formula, symmetry, method, remark, highest Γ-point phonon frequency [cm⁻¹]
KMg4PAs2, P4/mmm, optPBE-vdW, without LO-TO splitting, 317
MgSc2Ta, #65, PET-MAD-S 1.6 (machine-learned potential), without LO-TO splitting, 212
Nb2S5, #43, GGA-PBEsol, without LO-TO splitting, 481
Ti3Cu2, #139, HSE, without LO-TO splitting, 286
half-Heusler NaZnSb, -, GGA-PBEsol, without LO-TO splitting, 197
Hf4CuC2S, #187, GGA-PBEsol, without LO-TO splitting, 585
SnGe, #8, PET-MAD-S 1.6 (machine-learned potential), without LO-TO splitting, 240
YLuCuO2, #107, HSE, without LO-TO splitting, 549